First-principles data

crystal	space group	case	theory	remark	result
Cd5S3Te2	Cm	neutral vacancy on the S sublattice (V_S) (site 2 of 3), 30-site supercell, all Δμ = 0 relative to the elemental phases	r2SCAN+SOC	doubtful: it includes the strain energy of another functional's geometry	E_f 3.1 eV
Al2PAs	P3m1	neutral As self-interstitial (As_i), supercell size: 64 atoms	DFT (r2SCAN)	-	greatest distance moved by any host atom 1.399 angstrom
Zr3ON	R3c	-	DFT (r2SCAN)	-	formation energy -2.0 eV/atom
Pt3TeS3Se2	P3m1	neutral interstitial F atom (F_i), 36-site supercell, all Δμ = 0 relative to the elemental phases	SevenNet-0 (machine-learned potential)	doubtful: it includes the strain energy of another functional's geometry	E_f -0.8 eV
V6IrNi	Pm-3	Mn dopant on an Ir site (Mn_Ir), substituted fraction x = 1/4	MACE-MPA-0 (machine-learned potential)	-	energy of substitution 1.2 eV
CuIn2AsS2	I-4m2	(100) face, 4.1 Å slab	rev-vdW-DF2	-	ionization potential (IP) 5.2 eV
Zr2VSe6	R-3	2D sheet, thickness of 2 layers	r2SCAN+D3(BJ)	-	WF 5.9 eV
Pb4SnSSe4	R3m	(11-20) face, 6.4 Å slab	DFT-PBEsol	-	surface energy σ 0.5 J/m2
Sn3AsTe2	P-1	Se dopant on a Te site (Se_Te), substituted fraction x = 1/12	DFT (r2SCAN)	doubtful: it includes the strain energy of another functional's geometry	energy of substitution -0.3 eV
PdAuCuSn2	P3m1	(11-20) face, 6.6 Å slab	DFT (r2SCAN)	doubtful	DOS within ~0.2 eV of E_F 0.473 states/eV per atom
Mo3CoNi2Si3	Imm2	(010) face, 6.1 Å slab	DFT (r2SCAN)	-	surface energy σ 2.0 J/m2
Co2Ni2InSb	P-6m2	neutral In on the Co site (In_Co), supercell size: 36 atoms	DFT (r2SCAN)	not the ground state; doubtful	total spin moment m_s of the cell 17.23 Bohr magnetons
lanthanum(III) tungstate (La2W3O12)	C2/c	Sc dopant on a La site (Sc_La), substituted fraction x = 1/4	revTPSS	doubtful: it includes the strain energy of another functional's geometry	energy of substitution 1.4 eV
ZnSnO3	R32	neutral Zn interstitial, 40-atom cell, from the pure elements	DFT (LDA)	doubtful: it includes the strain energy of another functional's geometry	E_f 2.3 eV
CsF2	-	(001)-oriented slab, ~11 Å thick	v2-sregTM	-	WF 6.9 eV
TaSn2S4Se2	C2/m	sheet, 2 layers	r2SCAN+D3(BJ)-ATM	-	DOS within ~0.2 eV of E_F 0.189 states/eV per atom